Calculated properties

PBEsol+SOC run on manganese aluminum in #221, ε_[111] = +0.75%, uniaxial finished: calculated bandgap energy = 0.0 eV
B3LYP run on BiAs₃Se₆ in #11, biaxial ε_∥ = -1.5%, (001) plane finished: calculated bandgap energy = 1.6 eV
HSE run on BaZnO2 in P3121, -0.8% biaxial strain in the (10-10) plane finished: calculated bandgap energy = 4.0 eV
HSEsol run on Sr₂SnSb₂ in #36 finished: calculated bandgap energy = 0.3 eV
GW (G0W0@HSE06) run on Ba₂ZnO₃ in #71, ε_[100] = +1%, uniaxial finished: calculated bandgap energy = 2.3 eV
r²SCAN run on CdCoO2 in P4/mmm finished: calculated bandgap energy = 0.0 eV
RS-DDH run on potassium cyanide in #160, at a pressure of 20 GPa finished: calculated bandgap energy = 7.1 eV
AM05 run on Hf₆Co₄Cu₅Au in #38, ε_[001] = -2.4%, uniaxial finished: calculated bandgap energy = 0.0 eV
HISS run on Ti₆PtIn in #200, at a pressure of 1.5 GPa finished: calculated bandgap energy = 0.0 eV
GGA-PBEsol run on Ge₁₃C₃ in #160 finished: calculated bandgap energy = 0.0 eV
HSE run on Nb₃MoCu₂Al₆ in #156 finished: calculated bandgap energy = 0.0 eV
HSE run on LuSiNO2 in Imma finished: calculated bandgap energy = 3.7 eV
HSE run on Hg₂ZnTe₃ in #71 finished: calculated bandgap energy = 0.0 eV
r2SCAN+rVV10 run on SnPt4S3Se7 in P3m1, -2.25% biaxial strain in the (0001) plane finished: calculated bandgap energy = 0.6 eV
PBEsol+D3 run on antimony(III) sulfide, sheet, uniaxially strained by -1.6% along a shortest lattice vector finished: calculated bandgap energy = 1.4 eV
SCAN run on YLuO₃ in #167 finished: calculated bandgap energy = 3.6 eV
MN15 run on tetragonal barium titanium oxide in #99, +1.8% [100]/[001] shear strain finished: calculated bandgap energy = 5.3 eV [measured: unstrained BaTiO3 (P4mm): band gap 3.3 eV]
AM05 run on BaAu₃Ni₂ in #191 finished: calculated bandgap energy = 0.0 eV
mBJ run on cadmium hexafluorozirconate in #163 finished: calculated bandgap energy = 7.9 eV
PBEsol+D3 run on Na₂Mg₂AsP in #115 finished: calculated bandgap energy = 1.2 eV
DFT-LDA run on MoPt5Cu4 in P4/mmm, -1% biaxial strain in the (001) plane finished: calculated bandgap energy = 0.0 eV
r²SCAN run on SrBa₂YTe₄ in #10 finished: calculated bandgap energy = 0.0 eV
DFT-LDA run on ZrIn₃ in #139 finished: calculated bandgap energy = 0.0 eV
GW (G0W0@r2SCAN) run on carbon dioxide in #136, initial structure: P41212 finished: calculated bandgap energy = 10.7 eV
GGA-PBEsol run on Na₂NiO₃ in #12, keeping the Na₂PdO₃ lattice finished: calculated bandgap energy = 0.5 eV
optB88-vdW run on MnPt₃Ni₁₂ in #123 finished: calculated bandgap energy = 0.0 eV
HSE run on Zn₂SbTi₃O₈ in #166, biaxial ε_∥ = +1%, (101̄0) plane finished: calculated bandgap energy = 0.0 eV
GGA-PBEsol run on Pb₄CdS₃Se₂ in #160 finished: calculated bandgap energy = 0.4 eV
MGGAC run on Mo₂VSe₆ in #12 finished: calculated bandgap energy = 0.0 eV
HSE run on CdZr₃Se in #63 finished: calculated bandgap energy = 0.0 eV
TASK run on LiNbO3-type ZnGeO3 in R3c, at 3 GPa finished: calculated bandgap energy = 3.3 eV
rVV10 run on C₆H₄F₄Br₂Bi₂ in #2 finished: calculated bandgap energy = 0.6 eV